Simulation summary

Formula & Space group & lab value & Method & Result \\
\hline
YAlO$_3$ (yttrium aluminum oxide) & Imma & - & r²SCAN & electron mass (along a) 0.63 m_e; electron mass (along b) 0.75 m_e; electron mass (along c) 1.2 m_e \\
NaInGa$_2$Br$_8$ (sodium indium gallium bromide) & P$\bar{3}$ & - & r2SCAN+rVV10 & electron mass (in the ab plane) 0.58 m_e; electron mass (along c) 1.1 m_e \\
BaYCuSe$_3$ (barium yttrium copper selenide) & Cmcm & - & r2SCAN+rVV10 & electron mass (along a) 0.34 m_e; electron mass (along b) 0.83 m_e; electron mass (along c) 0.92 m_e \\
Cs$_5$TlF$_6$ (cesium thallium fluoride) & C2/m & - & r²SCAN & electron mass (along b) 1.5 m_e; electron mass (at 11° from c) 1.7 m_e; electron mass (at 11° from the normal to the bc plane) 3.1 m_e \\
ZnV$_3$O$_8$ (zinc vanadium oxide) & Cm & - & r2SCAN+U & electron mass (along b) 2.4 m_e; electron mass (at 8° from a) 5.3 m_e; electron mass (at 8° from the normal to the ab plane) 29 m_e \\
Na$_5$IO$_4$Cl$_2$ & Amm2 & - & r²SCAN & electron mass (along c) 1.9 m_e; electron mass (along a) 2.8 m_e \\
CmOBr & P4/nmm & - & r2SCAN+rVV10 & electron mass (in the ab plane) 1.3 m_e; electron mass (along c) 21 m_e \\
Sr$_6$InCrB$_6$O$_{18}$ & R$\bar{3}$ & - & r2SCAN+U & electron mass (in the ab plane) 9.6 m_e; electron mass (along c) 18 m_e \\
Ca$_3$V$_2$O$_8$ (calcium vanadium oxide) & R$\bar{3}$m & - & r²SCAN & electron mass (in the ab plane) 2.7 m_e; electron mass (along c) 2.7 m_e \\
Na2BaMg(PO4)2 & P-3 & - & r²SCAN & electron mass (in the ab plane) 0.48 m_e; electron mass (along c) 0.47 m_e \\
RaFeN3 & Cmcm & - & r²SCAN & electron mass (along a) 0.50 m_e; electron mass (along c) 2.3 m_e; electron mass (along b) 5.0 m_e \\
C$_7$H$_7$BrO & P2$_1$ & - & r2SCAN+rVV10 & electron mass (along b) 1.1 m_e; electron mass (along [10−1]) 1.7 m_e; electron mass (at 25° from the normal to the bc plane) 3.1 m_e \\
CaSnO$_3$ (calcium tin oxide) & Pnma & - & r²SCAN & electron mass (along a) 0.39 m_e; electron mass (along b) 0.43 m_e; electron mass (along c) 0.45 m_e \\
C$_{14}$H$_{18}$O$_2$ & P$\bar{1}$ & - & r2SCAN+rVV10 & electron mass (at 8° from a) 4.0 m_e; electron mass (along [111]) 12 m_e \\
Ag$_2$CdC$_2$O$_6$ & R$\bar{3}$ & - & r²SCAN & electron mass (in the ab plane) 0.46 m_e; electron mass (along c) 1.2 m_e \\
SnMgAsP & I2$_1$2$_1$2$_1$ & - & r2SCAN+rVV10 & electron mass (along c) 0.14 m_e; electron mass (along a) 0.14 m_e; electron mass (along b) 0.14 m_e \\
SiO$_2$ & P6$_2$22 & SiO2 (amorphous): electron mass = 0.5 m_e (film, tunnelling effective mass, thermally grown thin oxide, Fowler-Nordheim tunnelling) & r²SCAN & electron mass (in the ab plane) 0.54 m_e; electron mass (along c) 0.52 m_e \\
C$_6$H$_8$Mn$_3$O$_{10}$P$_2$ & P2$_1$/c & - & r2SCAN+rVV10 & electron mass (at 5° from c) 1.8 m_e; electron mass (along b) 2.1 m_e; electron mass (at 5° from the normal to the bc plane) 2.1 m_e \\
AuSeO$_4$ & P$\bar{1}$ & - & r2SCAN+rVV10 & electron mass (at 27° from [1−11]) 1.2 m_e; electron mass (at 10° from [10−1]) 4.5 m_e; electron mass (at 16° from the normal to the ac plane) 42 m_e \\
Hf$_2$ZrNi$_4$Sb$_4$ (hafnium zirconium nickel antimonide) & I$\bar{4}$2m & - & r²SCAN & electron mass (in the ab plane) 1.4 m_e; electron mass (along c) 0.48 m_e \\
C$_{12}$H$_{26}$Br$_2$N$_2$O$_2$ & P$\bar{1}$ & - & r2SCAN+rVV10 & electron mass (at 12° from [1−10]) 0.80 m_e; electron mass (at 2° from [110]) 1.1 m_e; electron mass (normal to the ab plane) 25 m_e \\
La$_3$LuZr$_4$O$_{14}$ (lanthanum lutetium zirconium oxide) & R$\bar{3}$m & - & r²SCAN & electron mass (in the ab plane) 0.78 m_e; electron mass (along c) 1.0 m_e \\
CsKLiBr$_3$ (cesium potassium lithium bromide) & Cmcm & - & r2SCAN+rVV10 & electron mass (along a) 0.38 m_e; electron mass (along c) 0.40 m_e; electron mass (along b) 0.40 m_e \\
Mo$_2$NdSbO$_9$ & C2/c & - & r²SCAN & electron mass (at 2° from [10−1]) 2.5 m_e; electron mass (at 11° from [101]) 3.5 m_e; electron mass (along b) 4.2 m_e \\